Computed values

crystal & space group & system & functional & remark & result \\
\hline
amorphous Al2O3 surface with an OH density of 7.2 nm⁻² & - & inhibitor layer of octylphosphonic acid (bound by OctPO3H2 → OctPO3H2*), supercell area 1.11 nm², surface density 0.9 molecules per nm² & r2SCAN+rVV10 & one patch of a glass that a learned potential made; some protons have moved; the slab has a lower form & A_vdW/A_surface, with A_vdW the area covered by the molecules' van der Waals spheres 0.54; maximum gap diameter, d_max 5.2 Å; mean top-atom height of the adsorbed molecules above the surface 4.7 Å \\
RhH(CO)2 adsorbed on the Rh(111) surface & - & - & r2SCAN+rVV10//rev-vdW-DF2 & the same calculation in rev-vdW-DF2 missed its lab check; the slab's lower magnetic state isn't used & energy of formation from Rh(s), CH4(g), H2O(g) and H2(g) 2.25 eV \\
4H-SiC & P63mc & complex formed by a vacant carbon site and a vacant carbon site, 4H polytype, charge -2, on the C site with 4 Si at 1.89 Å, atom: C with 4 Si at 1.84 to 1.89 Å, 3.2 Å from the defect & HSE06 ΔSCF on r2SCAN geometries & such values missed their lab check & C 1s core-level shift relative to the same site in the perfect crystal -1.16 eV; C 1s binding energy minus its site-averaged value in the defect-free lattice -1.18 eV \\
CH3CH(a) → CH3(a) + CH(a) on the molybdenum (111) surface & - & - & rev-vdW-DF2 & - & breaking C–C bond length in the transition state 2.00 Å; imaginary frequency of the transition state (magnitude, rigid slab) 433 cm^-1; transition-state net Bader charge of the adsorbate -0.99 e; ZPE difference between transition state and initial state -0.07 eV \\
a-InGaZnO4 (cooling rate 270 K/ps) & - & In atom (neighbours O at 2.10, 2.11, 2.13 and 2.14 Å; nearest metal In at 3.12 Å; 2.18 Å from the defect) with the most spin in its sphere at an O vacancy (charge +1; the missing O was bonded to 2 In, 1 Ga and 1 Zn; nearest metals Ga at 1.9 Å, Zn at 2.0 Å, In at 2.2 Å, In at 2.3 Å and In at 3.7 Å) & r2SCAN meta-GGA & a learned potential made the glass; it may ionize in a larger cell; this form is never the stable one in HSE06 & s-projected atomic spin population (PAW sphere) 0.048 electrons; p-projected spin density integrated over the atomic PAW sphere 0.020 electrons; d-orbital spin population in the atom's PAW sphere 0.004 electrons \\
amorphous In-Ga-Zn oxide (In:Ga:Zn = 10:1:1) & - & In atom (neighbours O at 2.08, 2.13, 2.13 and 2.27 Å; H at 1.84 Å; nearest metal In at 3.31 Å; 1.84 Å from the defect) at an O vacancy holding one H (charge +1; as H on metal; the missing O was bonded to 4 In; nearest metals In at 2.1 Å, In at 2.2 Å, In at 2.3 Å, In at 2.6 Å and In at 3.5 Å) & HSE06 ΔSCF on r2SCAN geometries & not checked against measurements; a learned potential made the glass; without the cell's charged background, about 0.2 eV higher per unit of positive charge & In 3d XPS binding energy shift vs. the mean over In atoms in the defect-free film 0.34 eV \\
polar orthorhombic (Pca21) ZrO2 with Mn on 3.12% of the cation sites and compensating vacancies on 1.56% of the O sites & - & stress-free, one quasi-random Zr31MnO63 cell & DFT (PBEsol) & - & tr(ε^S)/3 (static, relative) 26.3; clamped static relative permittivity along a (long axis) 22.5; static dielectric constant along b at fixed strain 28.2; κ along the polar axis c (static, fixed strain) 28.2 \\
amorphous mixed oxide of indium, gallium and zinc in the atomic proportions 2:3:1 & - & Ga atom (bonded to 6 O; to 5 O without the defect; 3.72 Å from the defect) at an O vacancy holding one H (charge +1; as H on metal; the missing O was bonded to 1 In and 2 Ga; nearest metals Ga at 1.7 Å, In at 2.0 Å, Ga at 2.8 Å, Ga at 2.9 Å and Ga at 3.3 Å) & HSE06 on r2SCAN geometries & such values missed their lab check; a learned potential made the glass & ⁷¹Ga quadrupole coupling constant (C_Q) -15.8 MHz \\
antipolar o-HfO2 (Pbca) with Ti substituted at 37.5% of the cation sites & - & σ = 0, single SQS configuration, Hf20Ti12O64 & HSE06 on r2SCAN+rVV10 geometries & not checked against measurements & relative energy with respect to the monoclinic phase 103.3 meV per formula unit \\
Si(110):H & - & reaction SiHCl3(g) + H* → SiHCl2* + HCl(g) (exchange with a surface group; the two bonds swap partners) at a surface Si atom, 1.25 nm² slab cell & r2SCAN+rVV10 & not checked against measurements & energy barrier measured from the adsorbed state 2.48 eV; transition state energy with respect to the isolated reactants 2.21 eV; Eb,rev referenced to the adsorbed products 1.62 eV; overall activation energy, largest rise from any state to a later one, with desorption included 2.48 eV \\
isolated Na⁰–Tl⁰ atom pair & - & lowest state found, E(AB) − E(A) − E(B) & scalar-relativistic LDA & not checked against measurements & interaction potential at an internuclear distance of 0.6 Å 751.3 eV; interaction potential at an internuclear distance of 0.7 Å 444.3 eV; interaction potential at an internuclear distance of 0.8 Å 276.5 eV \\
Ca3Hg2 & P4/mbm & r2SCAN structure & r2SCAN + Boltzmann transport with a constant relaxation time & this method missed its lab check on Hall coefficients for a constant mean free path & initial slope dρ_H/dB of the ordinary Hall resistivity for B ∥ a at 295 K (negative if electron-like) -0.148 ×10⁻¹⁰ m³/C; low-field ordinary Hall coefficient RH at 295 K for B ∥ c 5.67 ×10⁻¹⁰ m³/C; ordinary Hall effect (OHE) coefficient averaged over orientations at 295 K (weak field, negative for electrons) 1.79 ×10⁻¹⁰ m³/C \\
gas-phase ion-pair formation e⁻ + AuCl(PMe3) → AuCl⁻ + PMe3⁺ + e⁻ & - & - & B2GP-PLYP-D3(BJ)//ωB97X-D3(BJ) & not checked against measurements & reaction threshold energy from thermochemistry at 0 K 8.85 eV \\
bare Ir(111) & - & Si atom (in SiH; bonded to H, and to 3 Ir of the surface) of the adsorbed product of the step SiH2Cl* → SiH2* + Cl* (earlier: SiH2Cl2 dissociates at its bond to Cl), coverage 0.98 per nm² & r2SCAN+rVV10 & one H had left the Si atom beforehand, which the equation doesn't show; the product may have lower forms & bonded Si–H distance 1.48 Å; minimum adsorbate–substrate bond length d(Si–Ir) 2.30 Å; longest Si–Ir(surf) bond length 2.35 Å; vertical distance above the highest heavy atom of the adsorbate-free surface 1.7 Å \\
polar orthorhombic (Pca21) Hf0.5Zr0.5O2 with Ti on 6.25% of the cation sites & - & (111) film at -3% biaxial strain, one quasi-random Hf15Zr15Ti2O64 cell, uniform polarization reversal with oxygen crossing the cation planes, through Pbcm & r2SCAN+rVV10 & - & volume per cation site (TS) 31.54 Å^3; theoretical Eg (at the transition state) 3.53 eV \\
α-GeSe & Pnma & Sb on Se's site & HSE06 hybrid DFT & - & r_min(Sb–Ge), charge state q = 0 2.68 Å; displacement of Sb from the lattice site in charge state 0 0.12 Å; r_min(Sb–Ge), charge state q = -1 2.66 Å; displacement of Sb from the lattice site in charge state -1 0.20 Å \\
vapor-phase ligand metathesis of SnCl4 with Al(C2H5)3 giving Sn(C2H5)Cl3 and Al(C2H5)2Cl & - & - & PW6B95-D3(BJ)//ωB97X-D3(BJ) & not checked against measurements & ΔH_rxn at 298 K -118.5 kJ/mol \\
Al(C2H5)Br adsorbed on Al3Sc(111) exposing both Al and Sc atoms & - & - & rev-vdW-DF2 & - & intramolecular C–C bond length of the adsorbed species 1.54 Å \\
the Al vacancy on Al/Rh-terminated CsCl-type RhAl(110) & - & ideal cut & DFT (PBEsol) & the same calculation in r2SCAN missed its lab check on pure metals' adatoms; a lower path may exist & migration barrier across [001] 2.31 eV; diffusion activation energy Q = E_f + Em across [001], stoichiometric crystal at 300 °C 4.27 eV \\
isolated He⁰–Ga⁰ atom pair & - & lowest-energy electronic solution found & scalar-relativistic r2SCAN & - & E(next) − E(lowest) for the electron configurations found at R = 0.5 Å 0.28 eV; E(next) − E(lowest) for the electron configurations found at R = 0.6 Å 0.19 eV; E(next) − E(lowest) for the electron configurations found at R = 0.7 Å 0.67 eV; E(next) − E(lowest) for the electron configurations found at R = 2.2 Å 0.80 eV; E(next) − E(lowest) for the electron configurations found at R = 2.4 Å 0.54 eV; E(next) − E(lowest) for the electron configurations found at R = 2.6 Å 0.36 eV \\
amorphous mixed oxide of indium, gallium and zinc in the atomic proportions 3:1:2 & - & O atom (bonded to 2 In and 2 Zn; 2.58 Å from the defect) at an O vacancy holding one H (charge +1; as H on metal; the missing O was bonded to 3 In and 1 Ga; nearest metals In at 2.0 Å, In at 2.2 Å, In at 2.3 Å, Ga at 2.8 Å and Zn at 3.2 Å) & r2SCAN meta-GGA & such values missed their lab check; a learned potential made the glass & C_Q(¹⁷O) -1.66 MHz; electric field gradient asymmetry parameter 0.54 \\
clean (110) surface of tungsten & - & H2 adsorbed, lateral cell area: 1.13 nm² & transition-state theory on r2SCAN+rVV10 & the adsorbed molecule has a nearly broken bond & Arrhenius desorption activation energy of the intact molecule at 250 °C 0.52 eV; lg(A/s⁻¹) for desorption of the undissociated molecule, T = 250 °C 14.7; log10 of the first-order rate constant for molecular desorption in s⁻¹ at 150 °C 8.5; log10 of the first-order rate constant for molecular desorption in s⁻¹ at 250 °C 9.7; log10 of the first-order rate constant for molecular desorption in s⁻¹ at 350 °C 10.5; log10 of the first-order rate constant for molecular desorption in s⁻¹ at 450 °C 11.1 \\
pristine cobalt (0001) substrate & - & O atom (in MoO2; bonded to Mo) of the adsorbed product of the step MoO2Cl* → MoO2* + Cl* (earlier: MoO2Cl2 dissociates at its bond to Cl), 1.19 nm⁻² coverage & RPBE ΔSCF on r2SCAN+rVV10 geometries & its lab check passed, but had no case like this; the product may have lower forms & O 1s binding energy (referenced to the Fermi level, calibrated to one measured line) 529.43 eV \\
L12 TaRh3 & - & - & DFT (PBEsol) & not checked against measurements & electron-phonon mass enhancement parameter λ 0.225; electron–phonon transport coupling parameter 0.229; Allen-Dynes logarithmic average phonon frequency 21.3 meV \\
slab of Ge(111) whose top-layer atoms are each capped with one H & - & etch step (*Ge)3GeH + H2(g) → (*Ge)2GeH2 + *GeH (H2 breaking the Ge-Ge back bond), periodic slab with a lateral area of 1.25 nm² & HSE06-D3(BJ)//r2SCAN+rVV10 & its k-points omit Γ, so the gap may be too wide & theoretical energy gap Eg of the thin slab with its surface states prior to the reaction 1.82 eV; E_HOMO − E_vac of the slab before reaction -4.86 eV; vacuum-aligned LUMO level of the starting slab -3.04 eV; theoretical Eg of the thin slab at the TS, surface states included 1.68 eV; theoretical gap between the highest occupied and lowest unoccupied levels of the thin slab with adsorbed products, including surface states 1.83 eV \\
low quartz (SiO2) & - & complex formed by a substitutional germanium impurity at the silicon site and a substitutional boron impurity at the silicon site, charge state -1 & r2SCAN meta-GGA & - & Bader atomic charge at a single O site (distance to defect centre: 0.7 Å) -1.38 e; Bader atomic charge at a single O site (distance to defect centre: 2.0 Å) -1.62 e; Bader charge of one O atom 2.4 Å from the defect center (lower value of the 2 types at that distance) -1.61 e; Bader charge of one O atom 2.4 Å from the defect center (higher value of the 2 types at that distance) -1.47 e; Bader atomic charge at a single O site (distance to defect centre: 2.6 Å) -1.61 e; Bader atomic charge at a single O site (distance to defect centre: 2.7 Å) -1.47 e \\
dissociation step MoO(NH2)(OH)(ad) → MoO(NH2)(ad) + OH(ad) on β-Mo2N(001) with mixed Mo/N termination & - & - & r2SCAN+rVV10//rev-vdW-DF2 & this method puts whole depositions too far uphill & reaction energy at infinite separation of the adsorbed species 0.11 eV \\
Si0.5Ge0.5(100) (2×1) reconstruction with one F on each atom of the dimers & - & etch step (*Ge)SiF3 + F(g) → *Ge• + SiF4(g) (F• breaking the last Si-Ge back bond, from the Si side; once the site has reacted with 2 F2), initial Si site coordination: 3 F at 1.56/1.59/1.59 Å + 1 Ge at 2.36 Å, A_cell = 1.22 nm² & HSE06-D3(BJ)//r2SCAN+rVV10 & this method missed its lab check on barriers; its electronic state is in doubt; no saddle was found; one random arrangement of the alloy; semilocal DFT tends to lower or remove radicals' barriers & overall energy barrier, desorption included (largest energy rise from any state to any later state) 0.48 eV \\
WC & P-6m2 & substrate-free layer, 4.97 nm thick, parallel to the (0001) plane, 35 atomic planes, both outermost planes W, [11-20] transport at 300 K, from projections onto atom-centered spheres & r2SCAN meta-GGA & - & layer-resolved ballistic conductance fraction (layer 13 from the top, W plane) 4.2 %; layer-resolved ballistic conductance fraction (layer 14 from the top, C plane) 0.9 %; layer-resolved ballistic conductance fraction (layer 15 from the top, W plane) 4.3 %; layer-resolved ballistic conductance fraction (layer 16 from the top, C plane) 0.9 %; layer-resolved ballistic conductance fraction (layer 17 from the top, W plane) 4.3 %; layer-resolved ballistic conductance fraction (layer 18 from the top, C plane) 0.9 % \\
cubic diamond (C) & - & substitutional copper atom, charge +1, spin 1, about C3v symmetry, nucleus: C with 4 C at 1.53 to 1.55 Å, 3.86 Å from the atom with the most spin, mean of 3 alike & DD-PBE0 on HSE06 geometries & - & ¹³C isotropic hyperfine parameter a_iso 9.68 MHz; ¹³C anisotropic hyperfine parameter b (A∥ = a + 2b) 1.98 MHz; spin density integrated over the atom's Voronoi cell 0.028 electrons \\
La-doped wurtzite AlN (16.7% of cations replaced), dopants in full columns along [0001] & - & mechanically free, Al40La8N48 cell, homogeneous polarity inversion along the layered hexagonal pathway & HSE06 on r2SCAN+rVV10 geometries & - & theoretical Eg (at the transition state) 2.89 eV \\
OH⁻ attack on the germanium model cluster Ge(GeH3)2(OH)-H in water with cleavage of the Ge–H bond & - & associative pathway, 3 additional explicit waters, etchant concentration 1 mol/L & LC-ωPBE-D3(BJ)/SMD//B3LYP-D4 & this method missed its lab check & Gibbs free energy of the reactant complex relative to the separated reactants at 25 °C 16.4 kJ/mol; ΔG at 25 °C from the separated reactants to the first transition state (Ge–O bond formation with hydrogen transfer) 41.5 kJ/mol; free-energy difference at 25 °C (first intermediate, an adduct, minus separated reactants) 33.0 kJ/mol; ΔG(IM2) relative to isolated reactants (bond cleaved, new group on central atom, T = 25 °C) 97.4 kJ/mol; TS3 free energy referenced to the free reactants (H transfer, 25 °C) 98.2 kJ/mol; ΔG of the product complex vs. separated reactants (25 °C) -5.3 kJ/mol \\